Crystal & Symmetry & System & Functional & Result \\
\hline
Cu2GeTe3 & Cm & - & HSE12 & DOS near EF (about ±0.4 eV) 0.237 states/eV per atom \\
NbPd3Ge2 & P63/mmc, hexagonal & - & SOGGA & DOS near EF (about ±0.4 eV) 0.687 states/eV per atom \\
TaNbO4 & Pmn21 & - & PBEsol & DOS near EF (about ±0.4 eV) 0.427 states/eV per atom \\
Sc6AsP2Sb3 & C2/m & -1.5% biaxial strain in the (010) plane & HSE12s+SOC & DOS near EF (about ±0.4 eV) 0.147 states/eV per atom \\
Ba5SrLa2In8 & I4/mmm, tetragonal & +2% biaxial (100) strain at constant perpendicular cell length & HSE06 & DOS near EF (about ±0.4 eV) 0.552 states/eV per atom; energy difference ΔE with respect to the unstrained lattice 6.628 meV per atom; half-trace of the in-plane stress tensor (compression negative) 1.390 GPa \\
BaCa2CuSi2O8 & P-3m1, trigonal & - & LDA+U & DOS near EF (about ±0.4 eV) 0.171 states/eV per atom; spin polarisation in the vicinity of the Fermi level -100 %; largest single-site spin moment (m_max) 0.688 Bohr magnetons \\
Pd2AlGe & P21/c, monoclinic & - & HSE06 & DOS near EF (about ±0.4 eV) 0.206 states/eV per atom \\
TaTcIrAl & P-43m, cubic & - & PBEsol & DOS near EF (about ±0.4 eV) 0.257 states/eV per atom; energy relative to the ordered F-43m structure 22.95 meV per atom \\
Zr3P & I-4, tetragonal & - & PBEsol & DOS near EF (about ±0.4 eV) 0.860 states/eV per atom \\
Pt2NiCu9 & Cmmm, orthorhombic & (001) in-plane biaxial strain of +4.5% & MS-PBEl & DOS near EF (about ±0.4 eV) 0.542 states/eV per atom \\
Sr3Ru2Se7 & I4/mmm, tetragonal & - & TPSS & DOS near EF (about ±0.4 eV) 0.717 states/eV per atom \\
Ni8PdAu3 & P-6m2, hexagonal & - & optPBE-vdW & DOS near EF (about ±0.4 eV) 1.809 states/eV per atom; spin polarisation in the vicinity of the Fermi level -50.95 %; largest single-site spin moment (m_max) 0.684 Bohr magnetons \\
NbSn3Se7Te & P3m1, trigonal & - & rev-vdW-DF2 & DOS near EF (about ±0.4 eV) 0.569 states/eV per atom \\
In5AlN3Sb3 & P3m1 & - & LDA & DOS near EF (about ±0.4 eV) 0.319 states/eV per atom \\
Mn5PtCo6 & Cmmm, orthorhombic & - & PBEsol & DOS near EF (about ±0.4 eV) 1.144 states/eV per atom; spin polarisation in the vicinity of the Fermi level 28.59 %; largest single-site spin moment (m_max) 2.973 Bohr magnetons \\
Sr3Rh7Cu2 & R-3m, rhombohedral & at a pressure of 10 GPa & optB88-vdW & DOS near EF (about ±0.4 eV) 1.083 states/eV per atom \\
Sc2CrAu9 & P4/mmm, tetragonal & - & vdW-DF2 & DOS near EF (about ±0.4 eV) 0.698 states/eV per atom; spin polarisation in the vicinity of the Fermi level 3.11 %; largest single-site spin moment (m_max) 3.808 Bohr magnetons \\
Co4CP & Fddd, orthorhombic & - & SG4 & DOS near EF (about ±0.4 eV) 0.869 states/eV per atom \\
CoNi3Ge2 & P3m1, trigonal & - & r²SCAN & DOS near EF (about ±0.4 eV) 0.662 states/eV per atom \\
MgCo2AsP & Fmm2 & Fmm2 order & r²SCAN+rVV10 & DOS near EF (about ±0.4 eV) 0.386 states/eV per atom; spin polarisation in the vicinity of the Fermi level 18.10 %; largest single-site spin moment (m_max) 0.671 Bohr magnetons \\
NaLiCuF6 & P-31c, trigonal & - & WC & DOS near EF (about ±0.4 eV) 0.358 states/eV per atom; spin polarisation in the vicinity of the Fermi level 75.10 %; largest single-site spin moment (m_max) 0.465 Bohr magnetons \\
Co2Au5Si & Pbam, orthorhombic & - & optB86b-vdW & DOS near EF (about ±0.4 eV) 0.739 states/eV per atom; spin polarisation in the vicinity of the Fermi level -45.98 %; largest single-site spin moment (m_max) 0.910 Bohr magnetons \\
Mg2Pd5Ag3Au2 & Cm, monoclinic & - & PBEsol & DOS near EF (about ±0.4 eV) 0.377 states/eV per atom \\
Ga7P2N4Sb & R3m, rhombohedral & - & HSE06 & DOS near EF (about ±0.4 eV) 0.097 states/eV per atom \\